| Formula | System | Method | Remark | Stable charge with the Fermi level at the VBM of 4H-SiC [e] | Stable charge with the Fermi level at the CBM of 4H-SiC [e] |
|---|---|---|---|---|---|
| an O vacancy with added 2 H near the interface of SiO2 on the polar faces of 4H-SiC | 5.0 Å into the amorphous SiO2 from interface 1, the Si face, (0001), of 4H-SiC against SiO2 | HISS | one site in one model; shallow levels aren't counted; the passivant doesn't stay bonded at the defect | 2 | 0.00 |